DFT results

At the r²SCAN+rVV10 level, a surface W atom (bonded to 10 W, and to Si and Cl of the adsorbate; 0.1 Å above the adsorbate-free surface's top heavy atom; one of 2 alike) beside reacted SiH2Cl2 (split into SiH2 (on W) and 2 × Cl (on W)) on bare W(110) (coverage 0.88 per nm²) (remark: other products may be lower) shows a minimum bond distance r$_{min}$(W–W) of 2.71 Å, a largest bond length d(W–W) of 3.27 Å, a surface–adsorbate W–Si bond length of 2.48 Å and a surface–adsorbate W–Cl bond length of 2.59 Å.